Calculated properties

LiSb3O8 (space group P21/c, No. 14)
functional: r2SCAN meta-GGA
bulk modulus B0: 152 GPa

Mn4FeGa (space group Cm)
functional: r2SCAN meta-GGA
atomic volume: 13 Å³/atom